Within DFT (PBE), ScGe2InTe5 (P3m1) (at 2 GPa) is found to have a N(E) within ~0.2 eV of EF of 0.417 states/eV per atom. FeCoNi2 (R-3m, no. 166) (-1% biaxial strain in the (0001) plane) was studied in LDA (VWN), where its N(E) within ~0.2 eV of EF equals 1.131 states/eV per atom, its mean Fermi speed equals 2.966 10⁵ m/s, its spin polarisation in the vicinity of the Fermi level equals -54.74 % and its largest on-site spin moment equals 2.166 Bohr magnetons. Within DFT-LDA, Pt5Ni3 (Cmm2, no. 35) (+2% biaxial strain in the (100) plane, other dimensions held) is found to have a N(E) within ~0.2 eV of EF of 1.858 states/eV per atom, a spin polarisation in the vicinity of the Fermi level of -46.65 % and a largest on-site spin moment of 0.783 Bohr magnetons. Within DFT (PBE), Co4HfTiSi4 (Cmmm, no. 65) is found to have a N(E) within ~0.2 eV of EF of 0.549 states/eV per atom. fluorite-type Al2Au was studied in DFT (PBEsol), where its N(E) within ~0.2 eV of EF equals 0.301 states/eV per atom, its mean Fermi speed equals 10.96 10⁵ m/s, its G_Hill equals 41.95 GPa, its E_Hill equals 112.3 GPa, its C11 equals 154.7 GPa and its C12 equals 95.81 GPa. Hf2NO (R-3m, no. 166) was studied in DFT (PBEsol), where its N(E) within ~0.2 eV of EF equals 0.387 states/eV per atom and its mean Fermi speed equals 7.213 10⁵ m/s. CoCu2Ag (P2/m, no. 10) was studied in DFT (PBEsol), where its N(E) within ~0.2 eV of EF equals 0.862 states/eV per atom, its mean Fermi speed equals 2.898 10⁵ m/s, its spin polarisation in the vicinity of the Fermi level equals -64.05 % and its largest on-site spin moment equals 1.606 Bohr magnetons. 1T-PtSe2 (P-3m1, no. 164) (at 1.5 GPa) was studied in r2SCAN meta-GGA, where its N(E) within ~0.2 eV of EF equals 0.194 states/eV per atom. GdCoNi4 (Cmmm) (+1% uniaxial strain along [100]) was studied in DFT (PBEsol), where its N(E) within ~0.2 eV of EF equals 1.207 states/eV per atom, its spin polarisation in the vicinity of the Fermi level equals -53.91 %, its largest on-site spin moment equals 6.718 Bohr magnetons, its energy relative to the unstrained structure equals 0.742 meV per atom and its σ_uniaxial (tensile > 0) equals 1.769 GPa. TiVO4 (I-4m2, no. 119) (+3.6% biaxial strain in the (001) plane) was studied in DFT-LDA, where its N(E) within ~0.2 eV of EF equals 0.591 states/eV per atom, its spin polarisation in the vicinity of the Fermi level equals 90.17 % and its largest on-site spin moment equals 0.984 Bohr magnetons. FeS (P4/nmm, no. 129) (+1.6% biaxial strain in the (001) plane) was studied in PBE+D3(BJ), where its N(E) within ~0.2 eV of EF equals 0.539 states/eV per atom, its mean Fermi speed equals 2.950 10⁵ m/s, its energy relative to the unstrained structure equals 5.263 meV per atom and its mean in-plane normal stress in the tension-positive convention equals 3.621 GPa. Co2HfSi2 (I4/mmm) was studied in r2SCAN meta-GGA, where its N(E) within ~0.2 eV of EF equals 0.422 states/eV per atom. TaGe2 (I4/mmm) (+3% uniaxial strain along [100], other dimensions held) was studied in LDA (VWN), where its N(E) within ~0.2 eV of EF equals 0.282 states/eV per atom and its mean Fermi speed equals 7.739 10⁵ m/s. CrMnSi2 (P2_1, no. 4) was studied in DFT (PBEsol), where its N(E) within ~0.2 eV of EF equals 0.857 states/eV per atom, its spin polarisation in the vicinity of the Fermi level equals 2.30 % and its largest on-site spin moment equals 1.194 Bohr magnetons. rutile-type IrO2 (-4.5% uniaxial strain along [001]) was studied in optB88-vdW, where its N(E) within ~0.2 eV of EF equals 0.525 states/eV per atom, its energy relative to the unstrained structure equals 32.47 meV per atom and its σ_uniaxial (tensile > 0) equals -19.83 GPa. Within DFT (PBE), tetragonal MoO2 (started as P21/c) (remark: doubtful) is found to have a N(E) within ~0.2 eV of EF of 0.303 states/eV per atom and a spin polarisation in the vicinity of the Fermi level of 66.93 %.